At the DFT-r2SCAN level, a neutral Zn-on-P antisite in K4ZnP2 (R-3m) (28-atom cell) shows a total magnetic moment per cell of 1 μ_B and a largest single-site spin moment (m_max) of 0.070 μ_B.
According to PBE+D3(BJ), a freestanding sheet of trigonal AsI3 (P-31m) (thickness of 4 layers) has an E_vac − E_VBM of 6.02 eV.
At the r2SCAN+D3(BJ) level, a Ta_Mo center (site 2 of 4) in monoclinic Mo4Se5S3 (Cm) (1-in-8 replacement) shows an a of 25.86 Å, a cell length b of 3.279 Å, a unit cell dimension c of 5.671 Å, an average nearest-neighbor distance at the 6-coordinate dopant site of 2.524 Å and a volume change per atom of 0.372 %.
At the DFT (LDA) level, trigonal CdZnSSe(11-20) surface (P3m1) (thickness t = 6.0 Å) shows an E_vac − E_VBM of 6.04 eV.
According to DFT (LDA), rhombohedral YAlN2(11-20) surface (R3m) (thickness t = 6.8 Å) has a conduction band minimum below the vacuum level of 2.42 eV.
According to MACE-MPA-0 (machine-learned potential), monoclinic VWSi4 (C2/m) has a mean atomic volume of 13.2 Å^3/atom.
According to DFT-PBEsol, tetragonal HfWFe2(110) surface (P4/mmm) (thickness t = 8.5 Å) (remark: doubtful) has an average nearest-neighbor distance of 2.485 Å, a height difference between the highest and lowest nuclei in the film of 6.787 Å and a minimum atomic pair distance r_min of 2.382 Å.
At the PBE0@PBE level, monoclinic In3AlGa2S2Se4 (Cm) shows a calculated electronic band gap of 2.05 eV.
At the DFT-PBE level, the (100) surface of GaIn2NAs2 (I-4m2) (8.0 Å film) shows an E_surf of 0.49 J/m^2.
At the r2SCAN+rVV10 level, Hf2GeSiO8 (I-4) (remark: doubtful) shows a reciprocal of the direction-averaged inverse hole effective mass of 1.464 mₑ.
At the DFT-PBE level, monoclinic HfTiO4(010) surface (P21/m) (thickness t = 5.5 Å) (remark: doubtful: the cell's symmetry or starting geometry may have kept it from a lower structure) shows an E_surf of 0.91 J/m^2.
At the PET-OMat-S (machine-learned potential) level, Zr substituting for Hf (site 2 of 3) in HfTaCN (P1) (1 in 6) shows a substitution energy of 0.06 eV.
At the PBE0@PBE level, a freestanding sheet of rhombohedral InGaSSe (R3m) (thickness of 4 layers) shows a calculated lowest direct bandgap of 2.116 eV.
At the DFT-PBEsol level, hexagonal Fe2AsI(11-20) surface (P-6m2) (thickness t = 5.6 Å) shows an average nearest-neighbor distance of 2.355 Å, a height difference between the highest and lowest nuclei in the film of 5.767 Å and a minimum atomic pair distance r_min of 2.120 Å.
According to PET-MAD-S 1.6 (machine-learned potential), the (10-10) surface of Sc2GaN3 (P-3m1) (8.1 Å film) has an E_surf of 3.06 J/m^2.
At the DFT-PBE level, rhombohedral MnHgTe2(11-20) surface (R3m) (thickness t = 9.1 Å) (remark: not the ground state) shows a work function φ of 4.36 eV.
According to HSE06@PBE, a Si_C center in diamond (C) (1-in-54 replacement) has a calculated largest energy gap near the Fermi level of 4.936 eV and a calculated energy gap between occupied and unoccupied states of 4.936 eV. Experimentally, C (diamond, Fd-3m) has a band gap of 5.47 eV (undoped).
At the DFT-PBEsol level, tetragonal CeNi2GaAs (I4mm) shows an a of 4.067 Å, a unit cell dimension c of 9.697 Å, a mass density of 8.326 g/cm^3, an average nearest-neighbor distance of 2.498 Å and a minimum atomic pair distance r_min of 2.337 Å.
According to vdW-DF-C09, a freestanding sheet of rhombohedral Sb2SeTe2 (R3m) (thickness of 2 layers) has a cleavage energy of 0.50 J/m^2.
At the DFT-PBE level, Te substituting for Sb (site 5 of 5) in Ga4Al4As3Sb5 (P1) (1 in 10) shows an a of 4.301 Å, a cell length b of 7.401 Å, a unit cell dimension c of 14.60 Å, an average nearest-neighbor distance at the 4-coordinate dopant site of 2.776 Å and a volume change per atom of 0.617 %.
According to optB86b-vdW, a freestanding sheet of orthorhombic MgAu2SiS4 (Pmn21) (thickness of 2 layers) has an E_vac − E_VBM of 5.47 eV.
According to optB86b-vdW, rock-salt NiO(110) surface (thickness t = 4.5 Å) (remark: not the ground state; doubtful) has a DOS near EF (about ±0.2 eV) of 0.643 states/eV per atom and a largest single-site spin moment (m_max) of 0.217 μ_B.
According to DFT-PBEsol, a Pb_Sn center (site 1 of 3) in trigonal Au2CuSn3 (P-3m1) (1-in-18 replacement) has a DOS near EF (about ±0.4 eV) of 0.330 states/eV per atom.
At the rVV10 level, trigonal Sc2Ge2SeS4 (P3m1) shows a conduction-band effective mass of 0.35 mₑ.